hexagonal La2O3 [P-3m1, No. 164], defect pair of lanthanum-site strontium and the oxygen vacancy (Sr_{La}–V_{O}), charge 0, spin 1/2, on the O site with 6 La at a mean 2.73 Å, about Cs symmetry, nucleus: La with 6 O at 2.30 to 2.71 Å, 4.12 Å from the atom with the most spin, mean of 2 alike | DFT-HSE06 (remark: the isotropic part lacks core polarization) | isotropic HFCC for lanthanum-139 123 MHz | anisotropic HF constant b of ¹³⁹La (defined by A∥ = a + 2b) 20.7 MHz
alpha-Al2O3, defect pair of aluminum-site lanthanum and aluminum-site yttrium (La_{Al}–Y_{Al}), charge +1, spin 1/2, about C1 symmetry, nucleus: La with 10 O at 2.15 to 3.01 Å, part of the defect, 4.1 Å from the atom with the most spin | PBEsol on HSE06 geometries (remark: the isotropic part lacks core polarization) | isotropic HFCC for lanthanum-139 -6.73 MHz | anisotropic HF constant b of ¹³⁹La (defined by A∥ = a + 2b) 72.2 MHz
HfZrO4 [Pc, No. 7], defect pair of hafnium-site lanthanum and hafnium-site tantalum (La_{Hf}–Ta_{Hf}), polar orthorhombic phase, Hf and Zr in alternate (001) planes, charge -1, spin 1/2, about C1 symmetry, nucleus: La with 8 O at 2.22 to 2.96 Å, part of the defect, 3.79 Å from the atom with the most spin | PBEsol on HSE06 geometries (remark: hardly checked against measurements for such a metal; the isotropic part lacks core polarization) | isotropic HFCC for lanthanum-139 -1.18 MHz | anisotropic HF constant b of ¹³⁹La (defined by A∥ = a + 2b) 1.05 MHz
monoclinic ZrO2, defect pair of zirconium-site lanthanum and the oxygen vacancy (La_{Zr}–V_{O}), charge +2, spin 1/2, on the O site with 3 Zr at a mean 2.09 Å, about C1 symmetry, nucleus: La with 7 O at 2.24 to 3.00 Å, part of the defect, 3.29 Å from the atom with the most spin | DD-PBE0 on HSE06 geometries (remark: the isotropic part lacks core polarization) | isotropic HFCC for lanthanum-139 -6.75 MHz | anisotropic HF constant b of ¹³⁹La (defined by A∥ = a + 2b) 0.70 MHz
monoclinic HfO2 [P21/c], La on Hf's site next to Sc on Hf's site, charge -1, spin 1/2, about C1 symmetry, nucleus: La with 7 O at 2.23 to 2.47 Å, part of the defect, 2.35 Å from the atom with the most spin | PBEsol on HSE06 geometries (remark: this charge is never the stable one; the isotropic part lacks core polarization) | isotropic HFCC for lanthanum-139 124 MHz | anisotropic HF constant b of ¹³⁹La (defined by A∥ = a + 2b) 43.7 MHz
ZrSiO4 [I41/amd, No. 141], defect pair of zirconium-site lanthanum and zirconium-site yttrium (La_{Zr}–Y_{Zr}), charge 0, spin 1, about C1 symmetry, nucleus: La with 8 O at 2.30 to 2.48 Å, part of the defect, 4.85 Å from the atom with the most spin | DFT-HSE06 (remark: the defect's images may have set the spin's place; the isotropic part lacks core polarization) | isotropic HFCC for lanthanum-139 22.8 MHz | anisotropic HF constant b of ¹³⁹La (defined by A∥ = a + 2b) 14.1 MHz